Calculated properties

rSCAN gives SrCaTiSnO6 in Pmmm a calculated energy gap of 3.28 eV.